Computed values

| crystal | symmetry | functional | remark | structural energy difference relative to the C2 form [meV per atom] |
|---|---|---|---|---|
| stishovite (SiO2) | P42/mnm | SevenNet-0 (machine-learned potential) | - | 160.2 |
| CO2 | P6222 | PBE+D3 | doubtful: it includes the strain energy of another functional's geometry | 243.9 |
| BAlN2 | P3m1 | GGA-PBEsol | - | 106.8 |